First-principles data

Calculations on HfZrIr3Ni3 (Pmm2) (1 + 1 superlattice) with MACE-MPA-0 (machine-learned potential) yield an E_form of -0.62 eV atom⁻¹.